Calculated properties

[RPBE ΔSCF on r2SCAN+rVV10 geometries] pristine Ir(111), surface Ir atom (bonded to 9 Ir, and to O of the adsorbate; 0.1 Å above the adsorbate-free surface's top heavy atom; one of 3 alike) beside adsorbed atomic O, coverage 0.98 per nm²: Ir 4f7/2 binding energy (referenced to the Fermi level, calibrated to one measured line) = 60.60 eV, Ir 4f7/2 CLS relative to the substrate component = -0.21 eV